DFT results

According to RPBE at r2SCAN's lattice, the F-vacancy pair (F(i)–V(Ca)) in CaF2 (#225) (q = -1, C3v) (remark: the structure may be metastable in r2SCAN) has a d(F–F) at the defect of 1.440 Å.